First-principles data

Formula & Symmetry & Theory & Remark & Enthalpy of formation [eV per atom] \\
\hline
Ge5Si5C4 & No. 160 & MACE-MPA-0 (machine-learned potential) & - & 0.4 \\
Ni2Se3 & R-3 & MS-PBEl & doubtful: it includes the strain energy of another functional's geometry & -0.2 \\
Rh10TiGe5 & Pm & PET-OMAD-S (machine-learned potential) & - & -0.6 \\
Ta4IrRhCo2 & Amm2 & MACE-MPA-0 (machine-learned potential) & - & -0.3 \\